Ba5NiBi3 in P63/mcm, (0001) surface by r²SCAN -> surface formation energy 0.26 J m⁻²
cubic LiNa₂SbTe₃ in No. 198 by r2SCAN+rVV10 -> atomic volume 29.8 Å3/atom
tetragonal Zr₂SiPSe₂ in No. 115 by r²SCAN -> formation energy from the elements -1.28 eV atom⁻¹
orthorhombic cobalt aluminide (CoAl) in No. 74 by r²SCAN -> G-modulus 87 GPa, Young modulus 220 GPa; vs measured: CoAl (B2, Pm-3m): Young's modulus 294 GPa
monoclinic Ge₂Ta₂O₉ in No. 15 by r²SCAN -> bulk modulus B0 170 GPa
tetragonal thallium perrhenate by r²SCAN -> bulk modulus B0 26 GPa; vs measured: TlReO4 (phase not stated): bulk modulus 26 GPa
tetragonal GdNaCs₂H₄F₂ in No. 139 by HSE06 -> computed smallest direct gap 3.48 eV
rhombohedral NbZr₃C₄ in No. 166, neutral carbon vacancy defect by r²SCAN -> total magnetic moment change ΔM upon vacancy formation 0.00 μB
hexagonal InVTiC in No. 186 by r²SCAN (remark: the magnetic order is undecided) -> net magnetization 0.00 μB/atom
orthorhombic Mg₃Rb₃H₂Br₇ in No. 63 by derived from HSE06, and from the study of self-trapping (r2SCAN+rVV10, with the carrier's self-interaction removed), with any spin-orbit correction -> computed conduction band minimum relative to the small hole polaron level, with any spin-orbit correction to Eg 1.23 eV
orthorhombic Ni₃Na₂Ge₅(211) surface in No. 72, without spin polarization by r2SCAN+rVV10 -> surface formation energy 0.99 J m⁻²
trigonal Mo₁₂Zr₅PdO₄₈ in No. 147 by HSE06 -> computed energy band gap 3.21 eV
W2MoAu2Si5 in P4/nmm by r²SCAN -> atomic volume 14.8 Å3/atom
Mn4Pt12B in Im-3m by r²SCAN -> maximum local magnetic moment 4.19 μB, saturation magnetisation μ_0M_s 0.89 T, absolute spin polarisation at the Fermi level 1 %, energy of the lowest non-ferromagnetic order relative to the ferromagnetic state 42 meV per magnetic atom
rhombohedral IrSr₄O₆(123̄2) surface in No. 167 by r²SCAN -> surface formation energy 1.13 J m⁻²
cubic GaBi₈Ag₇Cs₁₆Cl₄₈ in No. 225 by HSEsol -> atomic volume 30.9 Å3/atom